{"compound": "SiH3SiH2 adsorbed on O-precovered Ru(0001) with 5.9 O atoms per nm²", "system": "A = 1.02 nm²", "method": "rev-vdW-DF2", "remark": "this method missed its lab check on clean surfaces; an adsorbate has partly split; an adsorbed state may be short-lived", "change in adsorption energy from the clean surface (positive if weaker) [eV]": 1.03}
{"compound": "5-fold site on the GaF3(01-12) surface", "system": "ligand transfer F* + SiCl4 → Cl* + SiFCl3, which hands Cl to a top Ga atom (originally bonded to 5 F), cell area 2.01 nm²", "method": "RPBE//r2SCAN+rVV10", "remark": "not checked against measurements", "adsorption energy before reaction (negative if bound) [eV]": 0.44, "reaction energy (from the separated reactants to the separated products) [eV]": -0.29, "reaction energy (from the separated reactants to the adsorbed products, before desorption) [eV]": 0.52, "desorption energy of the gaseous product [eV]": -0.81}
{"compound": "underdense amorphous InGaZnO4 of density 4.75 g/cm³", "system": "O vacancy (charge +1; the missing O was bonded to 2 In, 1 Ga and 1 Zn; nearest metals Ga at 2.1 Å, In at 2.1 Å, Zn at 2.6 Å, In at 2.6 Å and Zn at 3.5 Å)", "method": "HSE06 on r2SCAN geometries", "remark": "not checked against measurements; a learned potential made the glass; this form is never the stable one in HSE06", "standard deviation of the whole ESR pattern from In, Ga and H hyperfine splittings [mT]": 231.2, "standard deviation of the whole ESR pattern from In, Ga and H hyperfine splittings (without the nucleus that adds most) [mT]": 30.5, "participation ratio of the spin (as a share of a cell of about 170 atoms)": 0.056}
{"compound": "the reaction MoO2(CH3)F* + H* → MoO2F* + CH4* on Mo(110)", "method": "optB88-vdW//rev-vdW-DF2", "remark": "this method puts whole depositions too far uphill", "reaction energy (each species adsorbed separately) [eV]": 0.13}